Computed values

harmonic transition-state theory on r2SCAN+rVV10//rev-vdW-DF2 run on reaction Ru(hfac)2(CO)2* + O* → Ru(hfac)2(CO)* + CO2* on Ru(0001) precovered with 5.0 O per nm², 1.59 nm² cell, hfac: hexafluoroacetylacetonate (remark: the same calculation in rev-vdW-DF2 missed its lab check on clean surfaces' barriers; the barrier may be too high, as the path starts above the reactants' lowest state; a lower path, on which other bonds change too, may exist; may be too fast, as any rise to the separated fragments isn't counted) finished: log10 of the site-normalized forward rate constant in s⁻¹ at unit coverages, 200 °C = -9.4, log10 of the site-normalized forward rate constant in s⁻¹ at unit coverages, 300 °C = -5.5, log10 of the site-normalized forward rate constant in s⁻¹ at unit coverages, 400 °C = -2.8